First-principles data

optB88-vdW//rev-vdW-DF2 gives CCHCCCH(C)O* → CCHCC* + CCHO* on Ru(10-15) (remark: not checked against measurements) a surface reaction energy ΔE, each adsorbate in its own cell of -1.16 eV.
rev-vdW-DF2 gives the decomposition of surface-bound CH2CC to surface-bound CHCC and hydrogen adatom on Mo(111) (remark: not checked against measurements) a surface reaction energy ΔE, each adsorbate in its own cell of -0.01 eV.